DFT results

CsZr₂(AsO₄)₃ (space group R3̄c, No. 167) was studied in r2SCAN with spin–orbit coupling, where its valence-band spin splitting Δ_v equals 0.00 meV, its spin-splitting coefficient α_VB equals 0.00 eV Å, its energy separation of the spin-split conduction bands equals 0.00 meV and its conduction-band spin-splitting coefficient α equals 0.00 eV Å.